Calculated properties

Compound, System, Functional, ΔE_sub [eV]
cinnabar-type mercury(II) telluride, "Se substituting for Te, site fraction 1/12", DFT-r2SCAN, -0.13